Calculated properties

We ran r²SCAN+D3(BJ) on TaW2S4Se2 (P3m1) ((0001) plane strained biaxially by +0.75%) and found that its volume per atom is 20.0 Å³ per atom.
We ran DFT-HSE06 on Rb2K2AgAuP2 (Pm) ((010) plane strained biaxially by -1.5%) and found that its longest Ag bond length in the first coordination shell is 2.447 Å and its out-of-plane strain ε_⊥ for the (010) orientation is 1.456 %.
We ran DFT-r2SCAN on CoNi3Al4 (Pmmm) (+2% biaxial strain in the (100) plane) and found that its DOS near E_F (about ±0.2 eV) is 0.435 states/eV per atom and its half-trace of the in-plane stress tensor (compression negative) is 5.238 GPa.
We ran r²SCAN+rVV10 on TaPd5Zn4 (P4/mmm) and found that its theoretical band gap is 0.00 eV.
We ran DFT-r2SCAN on RbIn3I4 (Cmmm) (remark: doubtful) and found that its hole eff. mass (directional harmonic avg.) is 0.296 m_0.
We ran SevenNet-0 (machine-learned potential) on Zr2Ti2BiSb (I4mm) and found that its G_H is 24.14 GPa, its Young's modulus (Voigt–Reuss–Hill average) is 67.57 GPa, its second-order elastic constant C11 is 113.4 GPa, its second-order elastic constant C12 is 105.6 GPa, its second-order elastic constant C13 is 101.4 GPa and its second-order elastic constant C33 is 200.2 GPa.
We ran HISS on Pd4NiCoSn2 (Pmmm) and found that its net spin moment is 0.24 μB per atom.
When Pb3SnSeTe2S (Fmm2) is calculated with DFT-r2SCAN, the volume per atom is 31.3 Å³ per atom.